Experiment gives HfO2 (phase not stated) a smallest direct gap of 5.9 eV. cotunnite HfO₂ was studied in HSE06, where its calculated minimum direct band gap equals 4.98 eV.
ThTi₂N₄ in R-3m, No. 166 was studied in r²SCAN, where its calculated minimum direct band gap equals 0.88 eV.
Within HSE06, InIrF₆ in Fm-3m, No. 225 is found to have a calculated minimum direct band gap of 2.80 eV.
Mg4CdTe5 in I-4m2 was studied in HSE06, where its calculated minimum direct band gap equals 2.78 eV, its ρ equals 4.13 g/cm3 and its formation energy ΔEcp relative to the most competing phases equals 2 meV atom⁻¹.
Within r²SCAN, Cs₃PtF in R-3c, No. 167 is found to have a calculated minimum direct band gap of 1.83 eV.
Within HSE06, RbK₂Mo₃As₃ in P2₁/m, No. 11 is found to have a calculated minimum direct band gap of 0.27 eV.
Y₃SbSe₆ in Pm, No. 6 was studied in HSE06, where its calculated minimum direct band gap equals 1.96 eV.
LaCrOSe₂ in Pnma, No. 62 was studied in r²SCAN, where its calculated minimum direct band gap equals 1.34 eV.
Within r²SCAN+U, Na₃Fe(CO₃)(PO₄) in P2₁/m, No. 11 is found to have a calculated minimum direct band gap of 3.48 eV.
Within r²SCAN, Ba₂TaMoO₆ in P-6m2, No. 187 is found to have a calculated minimum direct band gap of 1.29 eV.
In experiments on Li2SiF6 (hexagonal, P321), the density is 2.8 g/cm³. Within r²SCAN0, Li₂SiF₆ in P-31m, No. 162 is found to have a calculated minimum direct band gap of 12.96 eV, a ρ of 3.26 g/cm3 and a formation energy ΔEcp relative to the most competing phases of 28 meV atom⁻¹.
Within HSE06, ZnZrF₆ in Fm-3m, No. 225 is found to have a calculated minimum direct band gap of 8.69 eV.